r²SCAN+SOC predicts that holes in BaCa2Si3O9 (P-1) has a S (600 K, doping 1e+18 cm⁻³) of 740 μV/K, a S (600 K, doping 1e+19 cm⁻³) of 542 μV/K, a S (600 K, doping 1e+20 cm⁻³) of 342 μV/K and a S (600 K, doping 1e+21 cm⁻³) of 128 μV/K. HSE06+SOC gives free holes in Rb2PO3F (Pnma) (remark: The holes are so heavy that they may hop rather than move in bands, which the calculation assumes) a S (600 K, doping 1e+18 cm⁻³) of 772 μV/K, a S (600 K, doping 1e+19 cm⁻³) of 573 μV/K, a S (600 K, doping 1e+20 cm⁻³) of 375 μV/K and a S (600 K, doping 1e+21 cm⁻³) of 175 μV/K. HSE06+SOC gives conduction electrons in Cs3Mg2Cl7 (I4/mmm) a S (600 K, doping 1e+18 cm⁻³) of -481 μV/K, a S (600 K, doping 1e+19 cm⁻³) of -286 μV/K and a S (600 K, doping 1e+20 cm⁻³) of -115 μV/K. r²SCAN+SOC gives free holes in TlC4O2F2 (P-1) a S (600 K, doping 1e+18 cm⁻³) of 782 μV/K, a S (600 K, doping 1e+19 cm⁻³) of 584 μV/K, a S (600 K, doping 1e+20 cm⁻³) of 386 μV/K and a S (600 K, doping 1e+21 cm⁻³) of 194 μV/K. HSE06+SOC gives conduction electrons in MgHgZn2Se4 (I-42m) a S (600 K, doping 1e+18 cm⁻³) of -338 μV/K, a S (600 K, doping 1e+19 cm⁻³) of -157 μV/K and a S (600 K, doping 1e+20 cm⁻³) of -48 μV/K. HSE06+SOC predicts that electrons in Sr4Bi2S (Cmce) has a S (600 K, doping 1e+18 cm⁻³) of -302 μV/K, a S (600 K, doping 1e+19 cm⁻³) of -136 μV/K and a S (600 K, doping 1e+20 cm⁻³) of -63 μV/K. HSE06+SOC predicts that free holes in cubic Ca2Sn (Fm-3m) has a S (600 K, doping 1e+18 cm⁻³) of 795 μV/K, a S (600 K, doping 1e+19 cm⁻³) of 607 μV/K, a S (600 K, doping 1e+20 cm⁻³) of 411 μV/K and a S (600 K, doping 1e+21 cm⁻³) of 229 μV/K. HSE06+SOC gives free holes in La3SbO3 (C2/m) a S (600 K, doping 1e+18 cm⁻³) of 632 μV/K, a S (600 K, doping 1e+19 cm⁻³) of 434 μV/K, a S (600 K, doping 1e+20 cm⁻³) of 242 μV/K and a S (600 K, doping 1e+21 cm⁻³) of 63 μV/K.